1. Y-Hg-In compound YHgIn₂ [P4/mmm]: DFT-r2SCAN Fermi-level density of states g(E_F) in the presence of SOC 0.33 per eV per atom
2. Sr-Pd-Bi compound SrPdBi [I4₁md]: r2SCAN+rVV10 Fermi-level density of states g(E_F) in the presence of SOC 0.39 per eV per atom
3. W-Pd-Zn compound WPd₁₂Zn₃ [P4/mmm]: DFT-r2SCAN Fermi-level density of states g(E_F) in the presence of SOC 0.66 per eV per atom
4. titanium iridium selenide Ti₆IrSe₂ [P6̄2m]: DFT-r2SCAN Fermi-level density of states g(E_F) in the presence of SOC 0.56 per eV per atom
5. ordered Hf₁.₅Ti₀.₅CSb [P3m1]: DFT-r2SCAN Fermi-level density of states g(E_F) in the presence of SOC 0.50 per eV per atom
6. Sr-Ga-Sn compound Sr₂GaSn₃ [Pmm2]: DFT-r2SCAN Fermi-level density of states g(E_F) in the presence of SOC 0.37 per eV per atom
7. rubidium protactinium iodide Rb₂PaI₈ [C2/m]: r2SCAN+rVV10 Fermi-level density of states g(E_F) in the presence of SOC 0.35 per eV per atom
8. V-Au-Al compound V₂AuAl [P4/mmm]: DFT-r2SCAN Fermi-level density of states g(E_F) in the presence of SOC 0.38 per eV per atom